Computed values

Q: What does r2SCAN+rVV10 with HSE06 band edges give for Sn on Sb's site in AlSb (F-43m) (remark: a further charge may be stable; this method missed its lab check)?
A: The upper limit of the stable charge-state range is 0.00 e and the lowest stable net charge is -1 e.

Q: What does hybrid DFT (HSE06) give for Se on P's site in zinc-blende InP (F-43m) (remark: this method missed its lab check)?
A: The upper limit of the stable charge-state range is 1 e and the lowest stable net charge is 0.00 e.

Q: What does r2SCAN with HSE06 band edges give for B$_{\mathrm{i}}$ in rhombohedral BaTiO$_3$ (R3m) (remark: a lower state may be missing; a further charge may be stable)?
A: The upper limit of the stable charge-state range is 3 e and the lowest stable net charge is 1 e.

Task: estimate the hybrid DFT (HSE06) result for Na on Al's site in In3AlAs4 (P-43m) (an ordered alloy) (remark: a further charge may be stable).
Answer: upper limit of the stable charge-state range 0.00 e and lowest stable net charge -2 e

Task: estimate the DD-RSH-CAM result for Co$_{\mathrm{i}}$ in 2H-WSe$_2$ (remark: a lower state may be missing; this method missed its lab check).
Answer: upper limit of the stable charge-state range 2 e and lowest stable net charge 0.00 e

Task: estimate the hybrid DFT (HSE06) result for Be$_{\mathrm{Al}}$ in CuAu-ordered Ga$_{0.5}$Al$_{0.5}$As (P$\bar{4}$m2) (chemically ordered alloy) (remark: not checked against measurements).
Answer: upper limit of the stable charge-state range 0.00 e and lowest stable net charge -1 e

Task: estimate the r2SCAN+rVV10 with HSE06 band edges result for Ge$_{\mathrm{Se}}$ in α-As$_2$Se$_3$ (4e position, CN = 2 (As), average neighbour distance 2.43 Å).
Answer: upper limit of the stable charge-state range 2 e and lowest stable net charge -2 e

Q: What does r2SCAN+rVV10 with HSE06 band edges give for Co$_{\mathrm{In}}$ in InSb (remark: a further charge may be stable; this method missed its lab check)?
A: The upper limit of the stable charge-state range is 0.00 e and the lowest stable net charge is -1 e.